According to r2SCAN, La4BiS7 in No. 115 has a heat of formation of -2.0 eV atom⁻¹. At the r²SCAN+rVV10 level, NiNb2O6 in P42/mnm shows a heat of formation of -2.6 eV atom⁻¹. According to LDA, Al2Bi2Se5 in P-3m1 (remark: doubtful: it includes the strain energy of another functional's geometry) has a heat of formation of -0.5 eV atom⁻¹. According to rev-vdW-DF2, SrGeCl6 in No. 225 has a heat of formation of -1.4 eV atom⁻¹. According to LDA, ordered Ba0.5Sr0.25Ca0.25Te in No. 10 has a heat of formation of -1.9 eV atom⁻¹. At the LDA level, Nb2Mo2AgCu3 in P4mm (remark: doubtful: it includes the strain energy of another functional's geometry) shows a heat of formation of 0.3 eV atom⁻¹. According to vdW-DF-cx, MoMnIr6 in P-6m2 (remark: not the ground state; doubtful: it includes the strain energy of another functional's geometry) has a heat of formation of -0.2 eV atom⁻¹. At the LDA level, TiWNiAl5 in No. 3 (remark: doubtful: it includes the strain energy of another functional's geometry) shows a heat of formation of -0.3 eV atom⁻¹. According to LDA, VTi5ZrN7 in R3m (remark: doubtful: it includes the strain energy of another functional's geometry) has a heat of formation of -2.3 eV atom⁻¹. According to PET-OMAD-S (machine-learned potential), Ba2CaS3 in P-3m1 has a heat of formation of -2.1 eV atom⁻¹. According to rev-vdW-DF2, Zr3S3Se2Te in No. 156 has a heat of formation of -1.5 eV atom⁻¹. At the r2SCAN level, Li4CdP2 in No. 166 shows a heat of formation of -0.6 eV atom⁻¹. According to r²SCAN+rVV10, FeTe3 in No. 11 (remark: doubtful: it includes the strain energy of another functional's geometry) has a heat of formation of 0.2 eV atom⁻¹. According to PBEsol, Na2ThP2 in No. 164 has a heat of formation of -0.8 eV atom⁻¹. At the mBEEF level, Co7Ni2Cu in No. 156 (remark: doubtful: it includes the strain energy of another functional's geometry) shows a heat of formation of 0.0 eV atom⁻¹. According to r2SCAN, HfTaNb2W4 in No. 12 has a heat of formation of 0.0 eV atom⁻¹.